First-principles data

With PET-OMAD-S (machine-learned potential), we obtain for VNb3Ta2Ge4 in Amm2 a bulk modulus B0 of 178 GPa.

With SevenNet-l3i5 (machine-learned potential), we obtain for Zn2Ag3CuSi2Te8 in C2 a bulk modulus B0 of 39 GPa.

Calculations on GaZn2AgS2Se2 in Cm with PBEsol yield a bulk modulus B0 of 66 GPa.

With SevenNet-l3i5 (machine-learned potential), we obtain for Ga4NiRu2La in R-3m a bulk modulus B0 of 123 GPa.